Crystal & System & Theory & Remark & Result \\
\hline
amorphous oxide of In and Ga in the atomic ratio 1:1 & O atom (bonded to 1 In and 2 Ga; 3.98 Å from the defect) at interstitial H (charge +1; as a hydroxyl; nearest metals In at 2.5 Å, Ga at 2.5 Å, Ga at 2.7 Å, Ga at 3.1 Å and Ga at 3.1 Å) & r2SCAN meta-GGA & not checked against measurements; a learned potential made the glass; includes a lasting rearrangement of the glass; without the cell's charged background, about 0.2 eV higher per unit of positive charge; with the core hole its sign may differ & initial-state O 1s binding-energy shift (relative to its element's mean in the defect-free film) -0.48 eV; initial-state O 1s binding-energy shift (relative to the same atom without the defect) -0.05 eV \\
bond scission of adsorbed CH2CO that gives CH2C* and O* on rhodium (100) & - & rev-vdW-DF2 & this method missed its lab check & activation barrier from the adsorbed reactant 1.19 eV; energy of the transition state relative to the gas-phase reactant -1.08 eV \\
reactant complex of the gas-phase ligand exchange MoHCp(CO)3 + Zn(C2H5)2 → Mo(C2H5)Cp(CO)3 + ZnH(C2H5) & singlet state & PW6B95-D3(BJ)//ωB97X-D3(BJ) & not checked against measurements & enthalpy at 298 K relative to the separated reactants -27.3 kJ/mol \\
yttrium- and hydrogen-doped HfO2 in the nonpolar Pbcn o-phase (3.12% of cation sites and 1.56% of anion sites, respectively) & no applied stress, one SQS realization with cell contents Hf31YO63H & r2SCAN+rVV10 & - & effective coordination number of H 2.9; mean bond length of H 2.122 Å \\